Calculations on GaNa₄I₅ (110) (C2/m) (8.6 Å film) with vdW-DF2 yield an electron affinity of 2.4 eV. Calculations on ordered In₀.₆Ga₀.₄As₀.₄Sb₀.₆ (112̄0) (R3m) (8.8 Å film) with r2SCAN meta-GGA yield an electron affinity of 3.9 eV. Calculations on PtCs₂F₄Cl₂ (100) (I4/mmm) (3.5 Å film) with DFT-LDA yield an electron affinity of 4.3 eV. With GGA-PBEsol, we obtain for the (100) surface of Ba2GaAsP (Pmmn) (8.6 Å film) an electron affinity of 3.0 eV. With HLE16, we obtain for CdTlSbBr₆ (112̄0) (P312) (3.6 Å film) an electron affinity of 5.7 eV. Calculations on the (100) surface of ZnAlNO (Pca21) (13.7 Å film) with HSE06 hybrid DFT yield an electron affinity of 3.2 eV. Calculations on HgRb₂GeSe₄ (100) (I4̄) (15.5 Å film) with mBEEF yield an electron affinity of 3.9 eV. With HSE06 hybrid DFT, we obtain for the (100) surface of orthorhombic BeSiN2 (Pna21) (7.5 Å film) an electron affinity of 2.6 eV.